Calculated properties

When BaAlPb (space group P6̄m2, hexagonal) is calculated with DFT (PBEsol), the mean atomic volume is 32 Å3/atom.
When Ni₃Au₃Sn₂ (space group Pmm2, orthorhombic) is calculated with DFT (PBEsol), the mean atomic volume is 16 Å3/atom.
We ran DFT (PBEsol) on ordered Sc₀.₅Al₀.₅N (space group R3̄m, rhombohedral) ((101̄0) biaxial strain, ε = +0.5%) and found that its mean atomic volume is 10 Å3/atom.
We ran DFT (PBEsol) on SnGe₂O₆ (space group C222, orthorhombic) and found that its mean atomic volume is 18 Å3/atom.